Simulation summary

With GAM, we obtain for Ag4As3K4PRb4 [Cm] (remark: doubtful: it includes the strain energy of another functional's geometry) an energy relative to the composition-weighted average of RbKAgP and RbKAgAs in their P21/m forms of 1.382 meV/atom.